First-principles data

Compound & Symmetry & System & experimental value & Method & Remark & E_f [eV per atom] \\
\hline
SnGeSi₂O₈ & C2, no. 5 & - & - & SevenNet-l3i5+D3(BJ) (machine-learned potential) & - & -2.1 \\
η2-AlCu & - & P1̄ before relaxation & formation enthalpy = -39.9 kJ/mol (η2) & DFT (PBEsol) & - & -0.2 \\
Ce₂CoZrO₆ & Fm3̄m, no. 225 & - & - & DFT (r2SCAN) & doubtful: it includes the strain energy of another functional's geometry & -2.9 \\
Mn₄Sn₂CN & P3̄m1, no. 164 & - & - & PET-OMat-S (machine-learned potential) & - & -0.1 \\
MgCd₃S₂Se₂ & P3m1, no. 156 & - & - & DFT (PBEsol) & doubtful: it includes the strain energy of another functional's geometry & -0.7 \\
PbCd₄S₅ & C2/m, no. 12 & - & - & DFT-LDA & - & -0.8 \\
Ba2ZrTiO6 & Pmm2 & started as Pm & - & DFT (PBEsol) & - & -3.3 \\
Eu₂Fe₂CoGe₅ & Ibam, no. 72 & - & - & PBE+U & - & -0.3 \\